Calculations on CoSe (P63/mmc) (-3.6% uniaxial strain along [0001], other dimensions held) with LDA yield a calculated VBM–CBM gap of 0.00 eV.

With PBE0@PBE, we obtain for Sn3HfS8 (#166) (biaxially strained by +1.5% in the (0001) plane, cell otherwise fixed) a calculated VBM–CBM gap of 2.30 eV.

With PBE, we obtain for a 2D slab of Cr3InO4Cl4 (biaxial in-plane strain ε = -0.75%) a calculated VBM–CBM gap of 1.20 eV.

Calculations on HgPdRbCsI6 (#119) with HSE06 yield a calculated VBM–CBM gap of 1.89 eV.

With HSE06@PBE, we obtain for Lu2GaAlO6 (R3) a calculated VBM–CBM gap of 6.41 eV.

With r²SCAN, we obtain for anti-CdCl2-type Cs2O (R-3m) (at 6 GPa) a calculated VBM–CBM gap of 2.50 eV. Experimentally, Cs2O (R-3m) at ambient pressure has a band gap of 2.0 eV.

With PBEsol, we obtain for wurtzite BeS (P63mc) a calculated VBM–CBM gap of 3.53 eV. Measurements on BeS (F-43m) find a band gap of 5.5 eV.

Calculations on WLa2O6 (#19) (uniaxially strained by +2% along [010]) with r²SCAN yield a calculated VBM–CBM gap of 3.75 eV.

With r²SCAN, we obtain for TaScB4 (#47) a calculated VBM–CBM gap of 0.00 eV.

Calculations on CaC2-I (I4/mmm) with GW (G₀W₀@PBE) yield a calculated VBM–CBM gap of 3.20 eV.

Calculations on a 2D slab of As2Se3 (-2.4% uniaxial strain along the shortest lattice vector) with PBEsol yield a calculated VBM–CBM gap of 0.81 eV.

With HSE06@PBE, we obtain for elpasolite InAgCs2Cl6 a calculated VBM–CBM gap of 2.26 eV.

With HSE06@PBE, we obtain for AlNaH4 (#137) a calculated VBM–CBM gap of 4.72 eV.

With PBE, we obtain for SnPb3Te4 (#65) a calculated VBM–CBM gap of 0.46 eV.

Calculations on α-CsCl with HSE06@PBE yield a calculated VBM–CBM gap of 6.64 eV. Experimentally, CsCl (Pm-3m) has a band gap of 8.1 eV.

Calculations on Ti2C (Fd-3m) (+3% biaxial strain in the (001) plane) with MS2 yield a calculated VBM–CBM gap of 0.00 eV.